Calculated properties

* SrMg2FeH8 (P-3m1): GW (G₀W₀@r²SCAN) calculated least direct gap 3.58 eV, calculated band gap with spin-orbit coupling 3.44 eV, calculated least direct gap with spin-orbit coupling 3.57 eV
* Pu2(CN2)N2 (P-3m1): hybrid DFT (HSE06) calculated least direct gap 1.67 eV